First-principles data

* ordered GaTe0.25Se0.75 in Pmn2_1, Br dopant on a Te site, 1 in 4: optPBE-vdW (remark: doubtful) calculated widest DOS gap near the Fermi level EF 0.445 eV
* ZrNbCGe in P-3m1: PET-OMat-S (machine-learned potential) wavenumber of the lowest-lying optical phonon at the Brillouin zone centre (negative if imaginary) 89.49 1/cm
* ZrRuP in P31m, neutral Zr vacancy, 27-atom cell: AM05 N(E) within ~0.4 eV of EF 0.490 states/eV per atom
* Sr2Ca4SeTe5 in C2/m: hybrid DFT (HSE06) ρ_calc 4.408 g/cm^3, average distance from each atom to its closest neighbor 3.141 Å, lattice parameter a 7.860 Å, length of lattice vector b 13.62 Å, unit-cell parameter c 7.855 Å, β angle of the conventional unit cell 109.5 degrees